DFT results

When H2 adsorbed on a full inhibitor layer of butanoic acid (bound by nPrCOOH → C4H7O2* + ½ H2; 6.1 per nm²) on Cu (111), bare (1.48 nm² cell, gas at 10 Pa) is calculated with transition-state theory on rev-vdW-DF2//r2SCAN+rVV10 (remark: r2SCAN+rVV10 missed its lab check on layers' densities and losses), the log10 θ$_{eq}$ of the intact molecule at 250 °C, neglecting reactions is -10.9.
When bis(N,N'-diisopropylacetamidinato)manganese adsorbed on methylated amorphous SiO$_2$ with 2.8 Si-CH$_3$/nm² and 1.4 OH/nm² (model of SiOCH) (1.45 nm² cell, gas at 10 Pa) is calculated with transition-state theory on optB88-vdW//r2SCAN+rVV10 (remark: not checked against measurements; one patch of a glass that a learned potential made; the slab may have a lower form), the log10 θ$_{eq}$ of the intact molecule at 250 °C, neglecting reactions is -2.9.
When H2O adsorbed on a full inhibitor layer of CF3COOH (bound by CF3COOH → C2OF3* + O* + ½ H2; 3.4 per nm²) on bare W(110) (1.48 nm² cell, gas at 10 Pa) is calculated with transition-state theory on rev-vdW-DF2//r2SCAN+rVV10 (remark: r2SCAN+rVV10 missed its lab check on layers' densities and losses), the log10 θ$_{eq}$ of the intact molecule at 250 °C, neglecting reactions is -5.0.
When GaCl3 adsorbed on a full inhibitor layer of aniline (bound by aniline + OH* → C6H6N* + H2O; 4.2 per nm²), less one molecule per cell, on non-crystalline HfO$_2$ with 6.7 surface OH groups per square nanometer (1.19 nm² cell, gas at 10 Pa) is calculated with transition-state theory on r2SCAN+rVV10 (remark: not checked against measurements; one patch of a glass that a learned potential made; with estimated vibrations), the log10 θ$_{eq}$ of the intact molecule at 250 °C, neglecting reactions is -2.2.
We ran transition-state theory on r2SCAN+rVV10 on H2 adsorbed on a full inhibitor layer of 1,3-dimethylimidazol-2-ylidene (bound by IMe → C5H7N2* + ½ H2; 3.4 per nm²) on TiN(100) (clean surface) (1.78 nm² cell, gas at 10 Pa) (remark: this method missed its lab check on layers' densities and losses) and found that its log10 θ$_{eq}$ of the intact molecule at 250 °C, neglecting reactions is -7.8.
We ran transition-state theory on rev-vdW-DF2//r2SCAN+rVV10 on dimethylbis(methylcyclopentadienyl)hafnium adsorbed on a full inhibitor layer of aniline (bound by aniline → C6H6N* + ½ H2; 1.9 per nm²), less one molecule per cell, on Ru (0001), bare (1.57 nm² cell, gas at 10 Pa) (remark: not checked against measurements; with estimated vibrations) and found that its log10 θ$_{eq}$ of the intact molecule at 250 °C, neglecting reactions is 0.0.